DFT results

compound	symmetry	theory	remark	formation energy per atom [eV atom⁻¹]	measured
MgIr2Sn2	Pmmn	optB88-vdW	-	-0.16	-
VSi2 (vanadium disilicide)	Pnma	DFT (LDA)	-	-0.42	VSi2 (P6222): formation enthalpy -30 kcal/mol, or -0.434 eV/atom (298 K)
PuO	R-3m	TM	doubtful: it includes the strain energy of another functional's geometry	-2.87	-
CI3F3Si	C2/m	r²SCAN+D3(BJ)	-	-1.19	-
Na2LiCoH6	Fm-3m	PET-OMat-S (machine-learned potential)	-	-0.28	-
ordered FeI2.5Br0.5	Cm	r²SCAN+rVV10	-	-0.63	-
V2W4C3N3	P3m1	PET-OMat-S (machine-learned potential)	-	-0.42	-
Na2GeMoN4	I-4	DFT (LDA)	doubtful: it includes the strain energy of another functional's geometry	-0.56	-
SrAg4Ge3	P4/mmm	r²SCAN+D3(BJ)	-	-0.14	-
Ta2MnAu9	P4/mmm	PET-OMat-S (machine-learned potential)	-	0.14	-
V2Pt6B	Fm-3m	DFT (r2SCAN)	-	-0.40	-
CdOsBr6	R-3	SevenNet-0 (machine-learned potential)	-	-0.46	-
NiPtCo6	P4/nmm	DFT-PBEsol	-	-0.01	-
Nb3TiB2Sn2	P3m1	PET-OMAD-S (machine-learned potential)	-	-0.50	-
CsInTe	Cmcm	r²SCAN+rVV10	doubtful: it includes the strain energy of another functional's geometry	-0.83	-
Pb2Hg2SSe3	R3m	hybrid DFT (HSE06)	-	-0.33	-